r2SCAN+rVV10 run on Si₂BAs (space group #122), (101) facet finished: γ_surf = 1.71 J/m2
r²SCAN run on V2Rh5Ge (space group P4/mmm) finished: volumetric mass density = 10.55 g/cc, energy above the convex hull of competing phases = 59 meV per atom, cohesion energy = 5.48 eV atom⁻¹, total density of states (TDOS) at EF = 0.59 per eV per atom
a calculation of effective masses (r2SCAN on HSE06's structure, without spin-orbit coupling) run on tristrontium aluminate (Sr₃Al₂O₆) (space group #139) (remark: or more) finished: mh* along the heaviest direction = 50 m_0
r²SCAN run on strontium metavanadate (SrV₂O₆) (space group #62), (001) facet finished: γ_surf = 0.54 J/m2